DFT results

According to GGA-PBEsol, intermetallic Cr2Rh3 (I4/mmm, no. 139) has an electronic DOS in a window of about ±0.2 eV centered on the Fermi energy of 0.968 states/eV per atom, a VRH shear modulus G of 155.1 GPa, a Young's modulus E in the Hill approximation of 394.0 GPa, a C11 of 569.5 GPa, a C12 of 88.16 GPa and a C13 of 199.9 GPa. According to SevenNet-0 (machine-learned potential), C5Hf6O(010) surface (C2/m, no. 12) (9.8 Å film) has a surface energy of 3.3 J/m2. At the r²SCAN level, a neutral Cu interstitial in Ag8Cu (P-3m1) (36-atom cell) shows a maximum host-atom displacement Δr_max of 1.367 Å. At the r²SCAN level, intermetallic Ca5Pb3(10-11) surface (P63/mcm, no. 193) (5.2 Å film) shows a work function of 3.0 eV.